First-principles data

Q: What does HSE06+BSE give for KLiGeF6 in P312?
A: The binding energy E_bind of the lowest momentum-direct exciton is 3.302 eV, the photon energy of the first optically allowed exciton resonance is 6.506 eV and the refractive index at λ = 589 nm from the Bethe–Salpeter equation is 1.440.

Task: estimate the PET-MAD-S 1.6 (machine-learned potential) result for rhombohedral ordered Sr₀.₅Ca₁.₅Ag₃Ga in R3m.
Answer: frequency of the lowest Γ-point optical mode (negative values denote imaginary frequencies) 46.52 cm-1

Task: estimate the DFT-PBEsol result for tetragonal AgMn₂GaTe₄ in I-42m.
Answer: aggregate compressional wave velocity VP 3.333 km/s, isotropic aggregate VS 1.529 km/s and elastic Debye temperature θD 166.6 K

Q: What does DFT-r2SCAN give for PtNiGe2Si2 in R-3m (-1.2% uniaxial strain along [0001])?
A: The a-axis length is 4.076 Å, the lattice parameter c is 19.56 Å, the density is 8.060 g/cm3, the avg. NN distance rNN is 2.435 Å, the shortest Si–neighbor distance in the first coordination shell is 2.393 Å and the distance from silicon to the furthest atom in its first coordination sphere is 2.507 Å.

Task: estimate the DFT-PBEsol result for rhombohedral PbAlBHfSe₆ in R3.
Answer: average electron effective mass 0.31 m0

Task: estimate the DFT-PBEsol result for trigonal Au₂ZrCl₆ in P-3m1.
Answer: calculated VBM–CBM gap 1.3 eV

Task: estimate the r²SCAN+D3(BJ)-ATM result for orthorhombic Ba₂CaF₆ in Immm.
Answer: cell volume per atom 17 Å³ per atom

Task: estimate the DFT-PBEsol result for hexagonal TaAuZn₄ in P6/mmm.
Answer: density of electronic states g(E) within roughly 0.2 eV on either side of the Fermi level 0.388 states/eV per atom, modulus of rigidity (Hill average) 47.96 GPa, Hill Young's modulus EH 128.9 GPa, elastic modulus C11 233.3 GPa, elastic modulus C12 93.37 GPa and elastic modulus C13 87.41 GPa

Task: estimate the DFT-r2SCAN result for cubic CdSc₂O₄ in Fd-3m.
Answer: relative permittivity εr (electronic contribution, averaged over directions) 4.198, long-wavelength refractive index n∞ averaged over polarisation directions 2.049 and refractive index difference ne − no 0.000

Q: What does SevenNet-0 (machine-learned potential) give for BiAlO3 in R-3c?
A: The cell volume per atom is 11 Å³ per atom.

Task: estimate the DFT-r2SCAN result for cubic barium metasilicate (BaSiO₃) in Pm-3m (using the SrSiO₃ cell parameters).
Answer: calculated smallest valence-to-conduction band gap at the same k-point 3.659 eV

Task: estimate the MACE-MPA-0 (machine-learned potential) result for Pt2Cu2AsPS4 in Cm (at 4 GPa) (remark: without LO-TO splitting).
Answer: highest Γ-point phonon frequency 417 cm-1

Task: estimate the optB88-vdW result for trigonal In₆NP₅ in P3m1.
Answer: calculated VBM–CBM gap 0.0 eV

Q: What does PET-MAD-S 1.6 (machine-learned potential) give for Zn3MoO6 in R3 (-1% biaxial strain in the (0001) plane)?
A: The cell volume per atom is 11 Å³ per atom.

Q: What does optPBE-vdW give for rhombohedral GeBiSe₃ in R-3?
A: The cell volume per atom is 29 Å³ per atom.

Q: What does MACE-MPA-0 (machine-learned potential) give for rhombohedral Zr₂VFe₃ in R-3m (remark: without LO-TO splitting)?
A: The highest Γ-point phonon frequency is 289 cm-1.